First-principles data

When KLuHf2O6 (Pmc21, no. 26) is calculated with PBE, the density ρ is 8.39 g/cc, the formation energy ΔEcp relative to the most competing phases is 26 meV/atom and the atomisation energy per atom is 6.85 eV per atom.

When Na2BN2 (Immm, no. 71) is calculated with r2SCAN, the density ρ is 1.58 g/cc, the formation energy ΔEcp relative to the most competing phases is 347 meV/atom and the atomisation energy per atom is 3.94 eV per atom.

When LiYBe2O4 (I-4, no. 82) is calculated with r2SCAN, the density ρ is 4.09 g/cc, the formation energy ΔEcp relative to the most competing phases is 114 meV/atom and the atomisation energy per atom is 6.04 eV per atom.

When EuNbO2N (P4/mmm, no. 123) is calculated with r2SCAN, the density ρ is 7.38 g/cc, the formation energy ΔEcp relative to the most competing phases is 63 meV/atom, the atomisation energy per atom is 6.30 eV per atom and the electronic density of states at the Fermi level N(EF) is 0.31 per eV per atom.